{"compound": "ZnIn2Se4", "space_group": "I-4", "system": "neutral In-on-Zn antisite, 35-atom cell", "method": "PBEsol", "calculated widest gap near the Fermi level [eV]": 0.801, "calculated gap between filled and empty levels [eV]": 0.000, "expt.": "undoped ZnIn2Se4 (defect chalcopyrite, I-4): band gap = 1.82 eV (298 K)"}
{"compound": "TiNbSiGe", "space_group": "Cm", "system": "(010) surface, 7.2 Å film", "method": "PBE", "mean distance to the nearest neighbour [Å]": 2.598, "distance between the film's outermost nuclei [Å]": 6.049, "shortest distance between two atoms [Å]": 2.536}
{"compound": "Rb3CsH4", "space_group": "Pm-3m, #221", "system": "neutral Cs on the Rb site (Cs(Rb)), 32-atom simulation cell", "method": "PBEsol", "calculated widest gap near the Fermi level [eV]": 2.126, "calculated gap between filled and empty levels [eV]": 2.126}
{"compound": "Zr2Se3S3", "space_group": "Pm, #6", "system": "2D slab, N = 2 layers", "method": "LDA", "calculated smallest direct gap [eV]": 0.262}
{"compound": "IrCoCdSi", "space_group": "P4mm", "system": "(110) surface, 8.0 Å film", "method": "optB88-vdW", "work function [eV]": 4.7}
{"compound": "Li2HCl", "space_group": "R-3m, #166", "method": "r2SCAN", "shear modulus (Hill average) [GPa]": 18.17, "Young's modulus (Hill average) [GPa]": 45.88, "elastic constant C11 [GPa]": 67.19, "elastic constant C12 [GPa]": 26.28, "elastic constant C13 [GPa]": 9.29}
{"compound": "Ga2RuLi", "space_group": "Fm-3m, #225", "system": "(110) surface plane, 8.6-Å-thick slab", "method": "PBE", "mean distance to the nearest neighbour [Å]": 2.576, "distance between the film's outermost nuclei [Å]": 6.729, "shortest distance between two atoms [Å]": 2.527}
{"compound": "Hf5ZrN6", "space_group": "C2/m", "system": "(100) surface, 6.8 Å film", "method": "rev-vdW-DF2", "calculated band gap [eV]": 0.0}
{"compound": "Pb4S2SeTe", "space_group": "Cm, #8", "method": "PET-MAD-S 1.6 (machine-learned potential)", "bulk modulus [GPa]": 47}
{"compound": "CuPt-ordered Ga2AsSb", "space_group": "R3m", "system": "(11-20) surface, 6.4 Å film", "method": "PBE", "surface energy [J/m2]": 0.5}
{"compound": "w-AlN", "system": "C incorporated on the N sublattice (C(N)), 12.5% C substitution", "method": "PBEsol", "calculated widest gap near the Fermi level [eV]": 3.210, "calculated gap between filled and empty levels [eV]": 0.000, "expt.": "undoped AlN (adamantine, P63mc): band gap = 6.2 eV (300 K)"}
{"compound": "CuAu3", "space_group": "Cmmm, #65", "method": "PBE", "density of states within about 0.4 eV of the Fermi level [states/eV per atom]": 0.284}
{"compound": "Mo2SSe2Te", "space_group": "P3m1, #156", "system": "neutral interstitial F (F(i)), vs. pure elements, 24 atoms/cell", "method": "PBEsol", "remark": "doubtful: it includes the strain energy of another functional's geometry", "formation energy [eV]": -0.6}
{"compound": "orthorhombic NiTiSi", "system": "(100) surface plane, 6.2-Å-thick slab", "method": "LDA", "density of states within about 0.2 eV of the Fermi level [states/eV per atom]": 0.874}
{"compound": "W2Nb", "space_group": "Fmmm, #69", "system": "(010) surface plane, 11.4-Å-thick slab", "method": "PBE", "surface energy [J/m2]": 2.9}
{"compound": "ZnCdTe2", "space_group": "I-42d", "method": "MACE-MPA-0 (machine-learned potential)", "volume [Å³/atom]": 33}